DFT results

CsCe2CuSeS3 (Cmcm) / r2SCAN+rVV10 / effective mass of electrons along the crystallographic a axis: 0.52 m_0 / electron effective mass along the b axis: 0.98 m_0 / m_e* along c: 2.3 m_0
BaIn2O4 (Pnma, no. 62) / r²SCAN / electron effective mass along the b axis: 0.25 m_0 / effective mass of electrons along the crystallographic a axis: 0.28 m_0 / m_e* along c: 0.33 m_0